Computed values

Q: What does PBE give for CeLaAsTe (P2₁/m)?
A: The volume per atom is 31 Å3/atom.

Q: What does r²SCAN give for Fe2(NH3)2S3 (R32)?
A: The ρ is 2.08 g/cc and the cohesive energy Ec is 3.63 eV per atom.

Task: estimate the HSE06 result for TaLi₂NaTe₄ (P4̄2m).
Answer: computed Eg^dir 2.69 eV

Task: estimate the HSE06 result for Cs4PdPb4 (I-4).
Answer: computed VBM–CBM gap 0.6 eV